Calculated properties

SevenNet-l3i5 (machine-learned potential) gives intermetallic TaRu2Ag in No. 225 a lowest optical phonon frequency at Γ (imaginary shown as negative) of 68.94 cm-1.
PBE0@PBE gives cubic perovskite cesium cadmium fluoride (+2% uniaxial deformation along [110], cell otherwise fixed) a theoretical minimum vertical band gap of 7.354 eV.